First-principles data

rev-vdW-DF2 gives V3TiSSe7 in Pm a volume of 20 Å³ per atom. PBEsol+D3(BJ) predicts that BaCa2NP in P4/mmm has a volume of 23 Å³ per atom. PBEsol gives ordered Ba3Si0.5Ge0.5O in I-42m (+3% uniaxial strain along [110]) a volume of 30 Å³ per atom. PBEsol predicts that the vanadium sulfide VS2 in Pa-3 (spins parallel) has a volume of 16 Å³ per atom.